Simulation summary

Q: What does r²SCAN with HSE06 band edges give for Te_i in MgTe2O5 (space group Pbcn, no. 60) (remark: further charges may be stable)?
A: The zero-phonon line for hole capture in charge state -2 is 1.77 eV, the Franck–Condon relaxation energy on hole trapping by the -2 charge state is 1.04 eV, the luminescence peak if a centre of charge -2 captures a hole radiatively is 0.73 eV and the emission FWHM at room temperature for hole capture in charge state -2 is 0.58 eV.

Task: estimate the r²SCAN with HSE06 band edges result for N_i in cubic trihafnium tetranitride (space group I-43d, no. 220).
Answer: ZPL of the conduction-band-to-defect transition (initial charge state 0) 1.30 eV, Franck-Condon shift d_FC for capture of an electron by a center of charge 0 0.57 eV, mean phonon energy E_ph for capture of an electron by the 0 charge state 82 meV, lower bound on the Huang–Rhys factor S for electron capture in charge state 0 7.0, classical barrier height E_b for radiationless electron capture at defect charge 0 0.24 eV and peak photon energy emitted if electron capture by the 0 charge state is radiative 0.73 eV

Task: estimate the r²SCAN with HSE06 band edges result for N_O in BiSc(BO3)2 (space group R-3, no. 148).
Answer: ZPL of the conduction-band-to-defect transition (initial charge state 0) 3.55 eV, Franck-Condon shift d_FC for capture of an electron by a center of charge 0 1.18 eV, mean phonon energy E_ph for capture of an electron by the 0 charge state 74 meV, lower bound on the Huang–Rhys factor S for electron capture in charge state 0 15.9, classical barrier height E_b for radiationless electron capture at defect charge 0 1.19 eV and peak photon energy emitted if electron capture by the 0 charge state is radiative 2.37 eV

Task: estimate the r²SCAN with HSE06 band edges result for Si_Ga in Ga3Al2P3S3 (space group Pmm2, no. 25) (1a position with (x, y, z) = (0, 0, 0)) (remark: further charges may be stable).
Answer: zero-phonon line for hole capture in charge state -1 2.46 eV, Franck–Condon relaxation energy on hole trapping by the -1 charge state 1.18 eV, mean phonon energy of the q → q + 1 hole-capture transition with q = -1 21 meV, lower-bound estimate of the Huang–Rhys parameter S for hole trapping in charge state -1 56.4, crossing-point barrier for nonradiative multiphonon hole capture by the center in charge state -1 0.35 eV and luminescence peak if a centre of charge -1 captures a hole radiatively 1.28 eV

Q: What does r²SCAN with HSE06 band edges give for F_O in titanium(IV) oxide(B) (site multiplicity 4, Wyckoff letter i, coordinates 0.13, 0, 0.5) (remark: further charges may be stable)?
A: The zero-phonon line for hole capture in charge state 0 is 3.85 eV, the Franck–Condon relaxation energy on hole trapping by the 0 charge state is 0.71 eV, the mean phonon energy of the q → q + 1 hole-capture transition with q = 0 is 93 meV, the lower-bound estimate of the Huang–Rhys parameter S for hole trapping in charge state 0 is 7.7, the crossing-point barrier for nonradiative multiphonon hole capture by the center in charge state 0 is 3.45 eV and the luminescence peak if a centre of charge 0 captures a hole radiatively is 3.13 eV.

Q: What does r²SCAN+rVV10 with HSE06 band edges give for F_Se in CsCdAsSe3 (space group P21/c, no. 14) (4e site (0.21, 0.11, 0.47)) (remark: further charges may be stable)?
A: The zero-phonon line for hole capture in charge state -1 is 1.51 eV, the Franck–Condon relaxation energy on hole trapping by the -1 charge state is 0.69 eV, the mean phonon energy of the q → q + 1 hole-capture transition with q = -1 is 17 meV, the lower-bound estimate of the Huang–Rhys parameter S for hole trapping in charge state -1 is 41.1, the crossing-point barrier for nonradiative multiphonon hole capture by the center in charge state -1 is 0.25 eV and the luminescence peak if a centre of charge -1 captures a hole radiatively is 0.83 eV.

Task: estimate the r²SCAN with HSE06 band edges result for F_O in scheelite lutetium orthoniobate (space group I41/a, no. 88).
Answer: zero-phonon line for hole capture in charge state 0 4.12 eV, Franck–Condon relaxation energy on hole trapping by the 0 charge state 0.96 eV, mean phonon energy of the q → q + 1 hole-capture transition with q = 0 73 meV, lower-bound estimate of the Huang–Rhys parameter S for hole trapping in charge state 0 13.2, crossing-point barrier for nonradiative multiphonon hole capture by the center in charge state 0 2.59 eV and luminescence peak if a centre of charge 0 captures a hole radiatively 3.16 eV

Task: estimate the hybrid DFT (HSE06) result for N_i in orthorhombic tritantalum pentanitride.
Answer: zero-phonon line for hole capture in charge state 0 1.15 eV, Franck–Condon relaxation energy on hole trapping by the 0 charge state 1.11 eV, mean phonon energy of the q → q + 1 hole-capture transition with q = 0 64 meV, lower-bound estimate of the Huang–Rhys parameter S for hole trapping in charge state 0 17.4 and crossing-point barrier for nonradiative multiphonon hole capture by the center in charge state 0 0.00 eV

Task: estimate the r²SCAN+rVV10 with HSE06 band edges result for Cl_S in beta-gallium monosulfide.
Answer: zero-phonon line for hole capture in charge state 0 1.57 eV, Franck–Condon relaxation energy on hole trapping by the 0 charge state 0.61 eV, mean phonon energy of the q → q + 1 hole-capture transition with q = 0 21 meV, lower-bound estimate of the Huang–Rhys parameter S for hole trapping in charge state 0 29.0, crossing-point barrier for nonradiative multiphonon hole capture by the center in charge state 0 0.38 eV and luminescence peak if a centre of charge 0 captures a hole radiatively 0.96 eV

Q: What does r²SCAN+rVV10 with HSE06 band edges give for Se_Zn in ordered Cd0.5Zn0.5Se (space group I-42d, no. 122)?
A: The ZPL of the conduction-band-to-defect transition (initial charge state +1) is 1.36 eV, the Franck-Condon shift d_FC for capture of an electron by a center of charge +1 is 0.55 eV, the mean phonon energy E_ph for capture of an electron by the +1 charge state is 20 meV, the lower bound on the Huang–Rhys factor S for electron capture in charge state +1 is 27.6, the classical barrier height E_b for radiationless electron capture at defect charge +1 is 0.30 eV and the peak photon energy emitted if electron capture by the +1 charge state is radiative is 0.81 eV.

Task: estimate the r²SCAN with HSE06 band edges result for H_i in wolframite-type magnesium wolframate (space group P2/c, no. 13) (remark: further charges may be stable).
Answer: zero-phonon line for hole capture in charge state 0 3.79 eV, Franck–Condon relaxation energy on hole trapping by the 0 charge state 0.91 eV, mean phonon energy of the q → q + 1 hole-capture transition with q = 0 86 meV, lower-bound estimate of the Huang–Rhys parameter S for hole trapping in charge state 0 10.6, crossing-point barrier for nonradiative multiphonon hole capture by the center in charge state 0 2.29 eV and luminescence peak if a centre of charge 0 captures a hole radiatively 2.88 eV

Task: estimate the r²SCAN with HSE06 band edges result for N on O's site in Ca2SiB2O7 (space group P-421m) (site 8f at 0.08 0.18 0.81).
Answer: ZPL of the conduction-band-to-defect transition (initial charge state 0) 5.13 eV, Franck-Condon shift d_FC for capture of an electron by a center of charge 0 1.33 eV, mean phonon energy E_ph for capture of an electron by the 0 charge state 95 meV, lower bound on the Huang–Rhys factor S for electron capture in charge state 0 14.1, classical barrier height E_b for radiationless electron capture at defect charge 0 2.70 eV and peak photon energy emitted if electron capture by the 0 charge state is radiative 3.79 eV

Q: What does r²SCAN+rVV10 with HSE06 band edges give for Ge_Pd in PdGeSeS2 (space group C2/m, no. 12) (remark: further charges may be stable)?
A: The ZPL of the conduction-band-to-defect transition (initial charge state +1) is 1.38 eV, the Franck-Condon shift d_FC for capture of an electron by a center of charge +1 is 0.14 eV, the mean phonon energy E_ph for capture of an electron by the +1 charge state is 26 meV, the lower bound on the Huang–Rhys factor S for electron capture in charge state +1 is 5.6, the classical barrier height E_b for radiationless electron capture at defect charge +1 is 2.65 eV and the peak photon energy emitted if electron capture by the +1 charge state is radiative is 1.24 eV.

Task: estimate the r²SCAN+rVV10 with HSE06 band edges result for Fe_Cu in BaYCuTe3 (space group Cmcm, no. 63).
Answer: zero-phonon line for hole capture in charge state 0 0.58 eV, Franck–Condon relaxation energy on hole trapping by the 0 charge state 0.25 eV, mean phonon energy of the q → q + 1 hole-capture transition with q = 0 16 meV, lower-bound estimate of the Huang–Rhys parameter S for hole trapping in charge state 0 15.6, crossing-point barrier for nonradiative multiphonon hole capture by the center in charge state 0 0.11 eV and luminescence peak if a centre of charge 0 captures a hole radiatively 0.33 eV

Q: What does r²SCAN+rVV10 with HSE06 band edges give for Zr_La in LaPS4 (space group I41/acd, no. 142) (8a position with (x, y, z) = (0, 0.25, 0.38))?
A: The zero-phonon line for hole capture in charge state 0 is 2.41 eV, the Franck–Condon relaxation energy on hole trapping by the 0 charge state is 0.51 eV, the mean phonon energy of the q → q + 1 hole-capture transition with q = 0 is 24 meV, the lower-bound estimate of the Huang–Rhys parameter S for hole trapping in charge state 0 is 21.2, the crossing-point barrier for nonradiative multiphonon hole capture by the center in charge state 0 is 1.73 eV and the luminescence peak if a centre of charge 0 captures a hole radiatively is 1.89 eV.

Q: What does r²SCAN+rVV10 with HSE06 band edges give for Sn vacancy in Ba3SnP3 (space group P21/c) (remark: further charges may be stable)?
A: The zero-phonon line for hole capture in charge state -3 is 0.72 eV, the Franck–Condon relaxation energy on hole trapping by the -3 charge state is 0.28 eV, the mean phonon energy of the q → q + 1 hole-capture transition with q = -3 is 18 meV, the lower-bound estimate of the Huang–Rhys parameter S for hole trapping in charge state -3 is 15.2, the crossing-point barrier for nonradiative multiphonon hole capture by the center in charge state -3 is 0.17 eV and the luminescence peak if a centre of charge -3 captures a hole radiatively is 0.44 eV.